BaCaMgP2 [Cmc21, orthorhombic] / r²SCAN+rVV10 / phonon contribution to the Helmholtz free energy (T = 50 K): 35 meV atom⁻¹ / phonon contribution to the Helmholtz free energy (T = 100 K): 32 meV atom⁻¹ / phonon contribution to the Helmholtz free energy (T = 200 K): 15 meV atom⁻¹ / phonon contribution to the Helmholtz free energy (T = 298 K): -13 meV atom⁻¹ / phonon contribution to the Helmholtz free energy (T = 600 K): -139 meV atom⁻¹ / phonon contribution to the Helmholtz free energy (T = 1000 K): -366 meV atom⁻¹